First-principles data

a-InGaZnO$_4$ at a low density of 5.24 g/cm³, O atom (bonded to 2 In and 1 Zn; 3.76 Å from the defect) at an O vacancy (charge +2; the missing O was bonded to 1 In, 1 Ga and 1 Zn; nearest metals Zn at 2.2 Å, Ga at 3.0 Å, Zn at 3.4 Å, In at 3.4 Å and Zn at 3.4 Å) by LAK on r2SCAN geometries (remark: such values missed their lab check; a learned potential made the glass; the structure isn't a minimum in HSE06; includes a lasting rearrangement of the glass) → oxygen-17 quadrupolar coupling C_Q 4.27 MHz
a-InGaZnO (In:Ga:Zn = 2:1:1), O atom (bonded to 2 In and 1 Ga; 3.55 Å from the defect) at an O vacancy holding one H (charge +1; as H on metal; the missing O was bonded to 4 In; nearest metals In at 2.0 Å, In at 2.3 Å, In at 2.5 Å, In at 2.7 Å and In at 3.6 Å) by r²SCAN (remark: such values missed their lab check; a learned potential made the glass) → oxygen-17 quadrupolar coupling C_Q 4.72 MHz, asymmetry parameter η of the electric field gradient tensor 0.36